Calculated properties

| compound | case | method | remark | Ni 2p3/2 binding energy shift relative to the substrate peak [eV] |
|---|---|---|---|---|
| clean (010) face of orthorhombic NiSi (Pnma, shortest axis b) | surface Ni atom (bonded to H and 5 Si, and to Si of the adsorbate; 0.2 Å above the adsorbate-free surface's top heavy atom) beside intact adsorbed SiH3, adsorbate coverage of 0.89 per nm² | RPBE ΔSCF on r²SCAN+rVV10 geometries | its lab check passed, but had no case like this; the thin slab distorts; the surface is metastable, as it has a lower form; at best metastable, as a reacted form is lower | -0.53 |